Q: What does PBEsol ΔSCF on r2SCAN+rVV10 geometries give for a C atom (bonded to 3 H and C; C-C 1.53 Å) of intact adsorbed ZnEt2 on fluorinated monoclinic HfO2(001) surface with 7.6 bridging F atoms per nm² (coverage 0.95 per nm²) (remark: not checked against measurements; one of several forms of this termination; the surface is metastable, as it has a lower form)?
A: The C 1s XPS binding-energy shift relative to C bonded to 3 H and C in gaseous diethylzinc (DEZ) is -0.34 eV.